Q: What does r2SCAN-D4//ωB97X-D3(BJ) give for RhF6 + N2H4 → Rh(NH2NH)F5 + HF (gas-phase protonolysis) (remark: the same calculation in ωB97M-V missed its lab check on transition metals' reaction enthalpies; a species has a lower, rearranged form; a species is a high-lying quartet, not what would really form)?
A: The ΔH of reaction at 298 K is -220.9 kJ/mol.

Task: estimate the DFT (r2SCAN) result for an O atom (bonded to 3 Ga; 3.75 Å from the defect) at an O vacancy holding one H (charge +1; as H on metal; the missing O was bonded to 2 Ga and 1 Zn; nearest metals Ga at 1.9 Å, Ga at 2.0 Å, Ga at 3.2 Å, Ga at 3.3 Å and Zn at 3.5 Å) in amorphous GaZnO_x (Ga/Zn = 5/1) (remark: such values missed their lab check; a learned potential made the glass).
Answer: ¹⁷O NMR quadrupolar coupling parameter C_Q 6.70 MHz and EFG asymmetry parameter η 0.53

Task: estimate the PBE0-D3(BJ) result for the gas-phase reaction Ga(EtCp) → Ga + EtCp (remark: not checked against measurements).
Answer: bond dissociation energy at 298 K (as an enthalpy) 336.2 kJ/mol and reaction entropy ΔSr (298 K, 1 bar) 137 J/(mol K)

Task: estimate the optB88-vdW//r2SCAN+rVV10 result for the reaction Hf(NMe2)4 → C8H23HfN4* + H* (by C-H scission; Hf(NMe2)4 = tetrakis(dimethylamido)hafnium) at a full inhibitor layer of CF3COOH (bound by CF3COOH → C2O2F3* + ½ H2; 6.3 per nm²), less one molecule per cell, on clean Ru(0001) surface (surface cell area 1.57 nm²) (remark: not checked against measurements).
Answer: transition-state energy relative to the separated reactants 0.14 eV, inhibitor-induced shift in transition-state energy (inhibited minus uninhibited surface, each at its best site) 2.87 eV and adsorbed-product state energy with respect to the isolated reactants -1.09 eV

Task: estimate the optB88-vdW//r2SCAN+rVV10 result for the reaction HfCl4 → HfCl3* + Cl* at a full inhibitor layer of (dimethylamino)trimethylsilane (bound by SiMe3(NMe2) → SiC3H9* + C2H6N*; 1.3 per nm²) on bare C54-TiSi2(001) (1.57 nm² cell) (remark: not checked against measurements; the inhibitors move aside, over an unknown barrier; the slab has a lower form).
Answer: adsorbed-product state energy with respect to the isolated reactants -2.47 eV

Task: estimate the r2SCAN ΔSCF on r2SCAN+rVV10 geometries result for a surface Ti atom (bonded to 5 N, and to N of the adsorbate; 0.2 Å below the adsorbate-free surface's top heavy atom) beside reacted trisilylamine (rearranged) on clean TiN(100) slab (adsorption density 0.86 nm⁻²) (remark: its lab check passed, but had no case like this; its calibration, in a metal, may not carry over; other products may be lower).
Answer: Fermi-referenced Ti 2p3/2 XPS binding energy calibrated to a single measured peak 454.61 eV

Q: What does DD-PBE0 on HSE06 geometries give for a defect pair of an iron-on-gallium substitution and a missing nitrogen atom in alpha-GaN (charge +2, spin 2, about Cs symmetry, nucleus: Ga with 4 N at 1.92 to 1.95 Å, 3.24 Å from the atom with the most spin)?
A: The atomic spin population (Voronoi partitioning) is 0.009 electrons.

Q: What does hybrid DFT (HSE06) give for Y on Zr's site in ZrSiO4 (space group I41/amd) (in its lowest form at each charge) (remark: the supercell may bias an open shell's anisotropy; not checked against measurements)?
A: The formation enthalpy change ΔHf of the defect (q = +1, EF = E_VBM) at -1.5% hydrostatic volumetric strain is 210 meV, the formation enthalpy change ΔHf of the defect (q = +1, EF = E_VBM) at +1.5% hydrostatic volumetric strain is -210 meV, the change in defect formation energy at -2% biaxial strain in the (001) plane for charge state +1, with the Fermi level at the VBM is 314 meV, the change in defect formation energy at +2% biaxial strain in the (001) plane for charge state +1, with the Fermi level at the VBM is -296 meV, the strain-induced shift in formation energy for the lowest-energy defect orientation, uniaxial stress along [100], -1% strain, q = +1, EF = E_VBM is 65 meV and the strain-induced shift in formation energy for the lowest-energy defect orientation, uniaxial stress along [100], +1% strain, q = +1, EF = E_VBM is -89 meV.

Task: estimate the ωB97M-V//ωB97X-D3(BJ) result for gaseous C10H14 (SMILES C=C1C(C)=C(C)C(C)=C1C) (remark: not checked against measurements).
Answer: adiabatic electron affinity (AEA) 0.18 eV

Q: What does one-shot HSE06 on r2SCAN+rVV10 orbitals and geometries give for an unsupported (101) nanosheet comprising 6 cationic layers of t-HfO2 (P42/nmc) (Miller indices based on a 3.6 × 3.6 × 5.2 Å unit cell, unpassivated, 2 Gd_Hf + 1 V_O per 45 Å² cell, Gd in the first subsurface cation layer) (remark: the same calculation in r2SCAN+rVV10 missed its lab check; the doped film is only metastable; the doped film is only metastable with the dopants in the middle)?
A: The segregation energy (mid-film reference, negative values favorable) is -0.506 eV per Gd.

Q: What does transition-state theory on ωB97M-V//r2SCAN+rVV10 give for H2O adsorbed on a full inhibitor layer of butanethiol (bound by BuSH + OH* → C4H9S* + H2O; 3.3 per nm²) on a-HfO2 with a surface OH coverage of 6.7 per nm² (surface cell area 1.19 nm²) (remark: r2SCAN+rVV10 missed its lab check on layers' densities and losses; one patch of a glass that a learned potential made)?
A: The molecular desorption activation energy from the local Arrhenius slope at 250 °C is 0.58 eV, the log10 of the molecular desorption rate constant in s⁻¹ at 150 °C is 9.3, the log10 of the molecular desorption rate constant in s⁻¹ at 250 °C is 10.6, the log10 of the molecular desorption rate constant in s⁻¹ at 350 °C is 11.5 and the log10 of the molecular desorption rate constant in s⁻¹ at 450 °C is 12.1.

Q: What does LAK + Landauer transport give for C_i at the Σ5 (310)[001] STGB in RuAl (CsCl type) (1.18 at/nm² of solute) (remark: the same calculation in r2SCAN missed its lab check on pure metals' clean boundaries; may not be converged)?
A: The increase in resistance-area product over the clean boundary is -0.24 fΩ m², the ASR (area-specific resistance) is 2.33 fΩ m², the 1 − T̄ (T̄ = mean electron transmission probability) is 75.2 % and the area-normalised Landauer conductance, G/A is 0.3231 ×10¹⁵ S/m².

Q: What does r2SCAN with HSE06 band edges give for a gallium-on-silicon substitution in hafnon (HfSiO4) (growth conditions chosen to minimise the dopant's formation energy, chemical potentials of -3.57 eV (Ga) and -7.1 eV (Si) referenced to the elements) (remark: not checked against measurements)?
A: The ΔEf(q = +1) with the Fermi energy at the VBM is 3.35 eV, the ΔEf(q = -1) with the Fermi energy at the VBM is 3.75 eV, the ΔEf(q = -3) with the Fermi energy at the VBM is 17.66 eV and the defect formation energy at mid-gap is 0.13 eV.

Q: What does DFT (r2SCAN) give for wurtzite AlN alloyed with Be and Sn at 25% and 25% of the cation sites, respectively (cell and ions relaxed to zero stress, single Al24Be12Sn12N48 SQS cell) (remark: the same calculation in r2SCAN+rVV10 missed its lab check)?
A: The ordinary component of the high-frequency dielectric tensor, E ⊥ c is 5.10 and the electronic dielectric constant along [0001] is 5.30.

Q: What does HSE06 (relaxed in HSE06) give for N on O's site in amorphous InGaZnO4 of low density (4.75 g/cm³) (remark: a learned potential made the glass; not checked against measurements, and a related check on crystals missed)?
A: The standard deviation over sites of the effective correlation energy U is 0.63 eV.

Q: What does r2SCAN+rVV10 give for cobalt cluster (5 atoms) on SiO2 (α-cristobalite, (101) surface, 4.9 Si-CH3 per nm²) (lowest total energy among the structures sampled, no cluster-surface reaction) (remark: this method missed its lab check; rests on an intact structure that is metastable against reacting with the surface; the reference is hcp Co, though this method puts fcc lower)?
A: The excess energy per atom relative to the bulk metal is 2.58 eV.